Calculated properties

According to PBEsol, K2PdS2 (space group Cmc21) has a heat of formation of -0.93 eV per atom.